First-principles data

We ran DFT (PBEsol) on Hg3Cd3S4Se2 in Cm (+1.6% uniaxial strain along [100]) and found that its lattice parameter a is 22.23 Å, its unit cell dimension b is 4.172 Å, its c is 6.818 Å, its volumetric mass density is 6.435 g cm⁻³, its average nearest-neighbor distance is 2.557 Å and its minimum first-shell coordination distance d_min of Se is 2.624 Å.
We ran DFT-LDA on VP2 in P6/mmm (remark: doubtful) and found that its avg. Fermi velocity v_F is 4.434 10⁵ m/s.
We ran GW (G₀W₀@PBE) on In3P2As in Cm (Cm order with 39% unlike pairs) and found that its computed smallest direct gap is 0.751 eV.
When SrZn2Ag in P4/mmm is calculated with PBE+D4, the computed band gap is 0.00 eV.